Simulation summary

Within r2SCAN, orthorhombic SrLaScO$_4$ (111) [Cmc2$_1$, orthorhombic] is found to have a γ$_{surf}$ of 1.09 J/m^2.

Within r2SCAN+rVV10, the (0001) surface of 1T-HfSe2 [P-3m1] is found to have a γ$_{surf}$ of 0.16 J/m^2.

orthorhombic Ba$_2$MnTe$_3$ (001) [Pnma, orthorhombic] was studied in r2SCAN, where its γ$_{surf}$ equals 0.37 J/m^2.

The (01-12) surface of CePd5As [R-3] was studied in r2SCAN, where its γ$_{surf}$ equals 1.38 J/m^2.

hexagonal Zr$_2$Fe$_3$Ge (11$\bar{2}$2) [P6$_3$/mmc, hexagonal] was studied in r2SCAN, where its γ$_{surf}$ equals 2.17 J/m^2.

Within r2SCAN, the (100) surface of GdNi7O12 [Im-3] is found to have a γ$_{surf}$ of 1.60 J/m^2.

monoclinic BiSc$_7$In$_8$Se$_{16}$ (12$\bar{1}$) [C2/m, monoclinic] was studied in r2SCAN, where its γ$_{surf}$ equals 0.34 J/m^2.

Within r2SCAN, monoclinic TaW$_{15}$B$_{16}$ (51$\bar{1}$) [C2, monoclinic] is found to have a γ$_{surf}$ of 2.43 J/m^2.

orthorhombic Ba$_3$Al$_2$N$_4$ (111) [Pnna, orthorhombic] was studied in r2SCAN, where its γ$_{surf}$ equals 0.80 J/m^2.

monoclinic P$_4$O$_3$S$_6$ (12$\bar{1}$) [P2$_1$/m, monoclinic] was studied in r2SCAN+rVV10, where its γ$_{surf}$ equals 0.15 J/m^2.

rhombohedral Ce$_2$FeRu$_3$ (01$\bar{1}$5) [R$\bar{3}$m, rhombohedral] was studied in r2SCAN+rVV10, where its γ$_{surf}$ equals 1.95 J/m^2.

orthorhombic Nb$_6$Si$_5$ (141) [Ibam, orthorhombic] was studied in r2SCAN, where its γ$_{surf}$ equals 2.20 J/m^2.

tetragonal LaSc$_4$Au$_5$ (001) [P4/mmm, tetragonal] was studied in r2SCAN+rVV10, where its γ$_{surf}$ equals 1.39 J/m^2.

Within r2SCAN+rVV10, the (10-13) surface of EuZnGe [P63/mmc] is found to have a γ$_{surf}$ of 1.21 J/m^2.

The (110) surface of Cu8As [I4/mmm] was studied in r2SCAN, where its γ$_{surf}$ equals 1.31 J/m^2.

orthorhombic arsenic pentaselenide (011) [Fdd2, orthorhombic] was studied in r2SCAN (remark: perhaps lowered by a distortion), where its γ$_{surf}$ equals 0.25 J/m^2.

orthorhombic La$_2$IrGa (001) [Amm2, orthorhombic] was studied in r2SCAN, where its γ$_{surf}$ equals 0.70 J/m^2.

Within r2SCAN, trigonal Li$_4$PdSn (0001) [P3m1, trigonal] is found to have a γ$_{surf}$ of 0.58 J/m^2.

orthorhombic GdMg$_2$Cu (021) [Cmcm, orthorhombic] was studied in r2SCAN, where its γ$_{surf}$ equals 1.13 J/m^2.

The (001) surface of Sc4PS2 [Cmcm] was studied in r2SCAN+rVV10, where its γ$_{surf}$ equals 1.26 J/m^2.

cubic Fe$_3$Ni$_2$N (110) [P4$_1$32, cubic] was studied in r2SCAN+rVV10, where its γ$_{surf}$ equals 2.35 J/m^2.

Within r2SCAN, tetragonal MgZr$_2$Ga$_2$ (211) [P4/mbm, tetragonal] is found to have a γ$_{surf}$ of 1.75 J/m^2.

CuAl2-type Ta$_2$Ni (211) [I4/mcm, tetragonal] (no spin) was studied in r2SCAN, where its γ$_{surf}$ equals 2.78 J/m^2.

Within r2SCAN+rVV10, tetragonal TiRh$_2$Cu (221) [P4/mmm, tetragonal] is found to have a γ$_{surf}$ of 2.68 J/m^2.